Computed values

## monoclinic C6H2F4O2 (space group P21/c), under 1.5 GPa pressure
rVV10 results
average volume per atom: 9.7 Å³/atom